Calculated properties

crystal	symmetry	experimental value	functional	calculated energy gap [eV]
InSbO4	P-421m	-	r²SCANh	2.5
silver bismuth telluride	R-3m	AgBiTe2 (rocksalt (B1), Fm-3m): band gap = 0.3 eV	DFT-HSE06	0.3
MnBeGe	P63/mmc	-	DFT-r2SCAN	0.0
Zn3SiSb2Te2	P-4m2	-	DFT-HSE06	0.8